Cs₂LiVI₆ (P3̄m1, no. 164) (uniaxial strain ε = +2% along [0001]) was studied in PBEsol, where its electronic DOS in a window of about ±0.2 eV centered on the Fermi energy equals 0.671 states/eV per atom, its DOS spin polarization near EF equals 100 %, its largest atomic spin magnetic moment equals 1.871 Bohr magnetons, its strain energy per atom equals 1.059 meV atom⁻¹ and its uniaxial stress (tension positive) equals 0.424 GPa.
BaCd₂P₂ (P3̄m1, no. 164) ((112̄0)-plane biaxial strain: +3%) was studied in r2SCAN, where its strain energy per atom equals 15.80 meV atom⁻¹ and its mean in-plane stress (negative in compression) equals 3.191 GPa.